{"compound": "a-InGaZnO4 at a low density of 5.53 g/cm³", "system": "O atom (bonded to 1 In, 1 Ga and 1 Zn; 3.04 Å from the defect) at an O vacancy holding one H (charge -1; as H on metal; the missing O was bonded to 1 Ga and 2 Zn; nearest metals Zn at 1.2 Å, Zn at 1.8 Å, Ga at 1.9 Å, Zn at 3.3 Å and Ga at 3.8 Å)", "method": "LAK on r2SCAN geometries", "remark": "such values missed their lab check; a learned potential made the glass; it may ionize in a larger cell; metals trap two of the electrons, and in HSE06 such forms are almost never as stable as charge +1", "¹⁷O quadrupole coupling constant (C_Q) [MHz]": 4.36}
{"compound": "amorphous GaZnO_x (Ga/Zn = 2/1)", "system": "O atom (neighbours Ga at 1.84 Å (which has 4 O), Ga at 1.90 Å (4 O), Ga at 1.93 Å (4 O); 2.56 Å from the defect) at an O vacancy holding one H (charge +1; as H on metal; the missing O was bonded to 2 Ga and 1 Zn; nearest metals Ga at 1.9 Å, Zn at 2.0 Å, Ga at 2.5 Å, Ga at 2.5 Å and Zn at 3.5 Å)", "method": "LAK on r2SCAN geometries", "remark": "such values missed their lab check; a learned potential made the glass; includes a lasting rearrangement of the glass", "¹⁷O quadrupole coupling constant (C_Q) [MHz]": 5.22, "asymmetry parameter η of the electric field gradient tensor": 0.02}
{"compound": "amorphous InGaO_x (In/Ga = 2/1)", "system": "O atom (neighbours Ga at 1.95 Å (which has 5 O), In at 2.11 Å (5 O), Ga at 2.17 Å (4 O), In at 2.26 Å (6 O); 2.43 Å from the defect) at an O vacancy with one H 2.8 Å away (charge -1; as H on metal; the missing O was bonded to 2 In and 2 Ga; the metals nearest to the vacant site are In at 1.8 Å, Ga at 1.9 Å, In at 2.2 Å, Ga at 2.5 Å and Ga at 3.6 Å)", "method": "HSE06 on r2SCAN geometries", "remark": "such values missed their lab check; a learned potential made the glass; metals trap two of the electrons, and in HSE06 such forms are almost never as stable as charge +1; includes a lasting rearrangement of the glass", "¹⁷O quadrupole coupling constant (C_Q) [MHz]": 2.65, "asymmetry parameter η of the electric field gradient tensor": 0.74}
{"compound": "amorphous GaZnO_x (Ga/Zn = 1/2)", "system": "O atom (bonded to 2 Ga and 2 Zn; to 1 Ga and 2 Zn without the defect; 2.94 Å from the defect) at interstitial H (charge -1; as a hydroxyl; nearest metals Ga at 2.4 Å, Ga at 2.5 Å, Zn at 2.8 Å, Ga at 2.8 Å and Zn at 3.3 Å)", "method": "r2SCAN", "remark": "such values missed their lab check; a learned potential made the glass; it may ionize in a larger cell; metals trap two of the electrons, and in HSE06 such forms are almost never as stable as charge +1; includes a lasting rearrangement of the glass; the sign means little, as η is near 1", "¹⁷O quadrupole coupling constant (C_Q) [MHz]": -3.49, "asymmetry parameter η of the electric field gradient tensor": 0.97}